DFT results

formula & symmetry & system & method & result \\
\hline
LaRhGa & P63/mmc & - & r2SCAN meta-GGA & a 4.362 Å; lattice constant c 8.105 Å; ρ$_{calc}$ 7.748 g/cm3; average distance from each atom to its closest neighbor 2.756 Å; minimum distance between any two atoms 2.518 Å \\
NbWO$_{4}$ & No. 109 & - & r2SCAN meta-GGA & a 6.926 Å; lattice constant c 5.719 Å \\
Ba$_{4}$N$_{2}$HI & No. 166 & Cl$_\text{I}$ center, 1 in 4 & r2SCAN meta-GGA & a 4.102 Å; lattice constant c 45.23 Å; average distance from the dopant site to its 6 nearest neighbors 3.528 Å; atomic volume change ΔΩ/Ω$_{0}$ -1.600 % \\
SrCa$_{2}$Mg$_{9}$ & No. 166 & Y$_\text{Ca}$ center, 1 in 8 & DFT (PBEsol) & a 6.198 Å; lattice constant c 29.54 Å; average distance from the dopant site to its 16 nearest neighbors 3.627 Å; atomic volume change ΔΩ/Ω$_{0}$ -0.615 % \\
Nb$_{4}$GaGe & No. 124 & - & r2SCAN meta-GGA & a 6.235 Å; lattice constant c 5.257 Å; ρ$_{calc}$ 8.352 g/cm3; average distance from each atom to its closest neighbor 2.666 Å; minimum distance between any two atoms 2.629 Å \\
Co2AuTe4 & I41/amd & Mn substituting for Co, 1 in 8 & DFT (PBEsol) & a 7.667 Å; lattice constant c 10.82 Å; average distance from the dopant site to its 6 nearest neighbors 2.607 Å; atomic volume change ΔΩ/Ω$_{0}$ 1.121 % \\
ScTiAl$_{6}$ & No. 123 & Si$_\text{Al}$ center (next to 8 Al, 2 Sc and 2 Ti), 1 in 24 & r2SCAN meta-GGA & a 4.021 Å; lattice constant c 7.994 Å; average distance from the dopant site to its 12 nearest neighbors 2.826 Å; atomic volume change ΔΩ/Ω$_{0}$ -0.583 % \\
Ag$_{2}$Zn$_{2}$TeO$_{6}$ & No. 12 & - & r2SCAN meta-GGA & a 5.338 Å; lattice constant b 9.190 Å; lattice constant c 6.298 Å; ρ$_{calc}$ 6.173 g/cm3; average distance from each atom to its closest neighbor 1.995 Å; angle β between the conventional lattice vectors a and c 96.84 deg \\